At the rev-vdW-DF2 level, h-BN (P63/mmc) (-1.2% uniaxial strain along [11-20]) shows a mean transverse strain ε_trans of 0.087 %.

At the SevenNet-0 (machine-learned potential) level, HfTa3O8 (R-3) shows a volume of 11.3 Å^3/atom.

At the DFT (PBE) level, Mg4ZnO5 (R-3m) (+1.5% (10-10) biaxial strain) shows a relative change in the (10-10) interplanar spacing of -0.787 %.

According to LDA (VWN), CoCu2 (P-3m1) (on the lattice of PtCu2) has a magnetic moment of 0.56 μ_B/atom.

At the PW91 level, GeSiO4 (C2) (under uniaxial strain of +2.4% in the [100] direction) shows a theoretical Eg of 3.70 eV.

At the rev-vdW-DF2 level, Hf3SSe5 (R3) (-1% (0001) biaxial strain) shows a strain energy Es of 2.320 meV atom⁻¹ and an average in-plane normal stress (+ tensile, − compressive) of -1.472 GPa.

At the HSE06 hybrid DFT level, beta-MnO2 (P42/mnm) (-1.5% biaxial strain in the (001) plane) shows a magnetic moment of 0.00 μ_B/atom.

At the PW91 level, CoNiAl2 (P4/mmm) (+1.5% shear deformation between [100] and [001]) shows a theoretical Eg of 0.00 eV.